DFT results

- surface reaction CHC(ads) → CH(ads) + C(ads) on Si-terminated C49-TiSi2(021) (indexed with a < c < b): RPBE//rev-vdW-DF2 (remark: not checked against measurements) ΔE_rxn (species adsorbed separately) -0.62 eV